crystal; case; method; remark; result
amorphous In-Ga-Zn oxide (In:Ga:Zn = 3:1:2); O atom (bonded to 1 In, 1 Ga and 1 Zn at 1.87 to 2.13 Å), defect-free, quenched sample 5; HSE06 on r²SCAN geometries; "such values missed their lab check; a learned potential made the glass"; quadrupole coupling C_Q of ¹⁷O 3.67 MHz
perovskite SrTiO3 with 1 C for Ti in 8 formula units; stress-free, space group P1, pseudocubic axes a ≤ b ≤ c; LDA; "not checked against measurements; omits the quantum motion that keeps real SrTiO3 non-polar; includes local shifts around the defects"; "mean polar displacement of Ti along a 0.066 Å; mean polar displacement of Ti along b 0.051 Å; mean polar displacement of Ti along c 0.069 Å"